K2NiF6 (space group Fm-3m) was studied in DFT-r2SCAN, where its cell volume per atom equals 14.4 Å^3/atom.
rhombohedral ThOI₂ (space group R3m, no. 160) was studied in r2SCAN+D3(BJ)-ATM, where its cell volume per atom equals 29.2 Å^3/atom.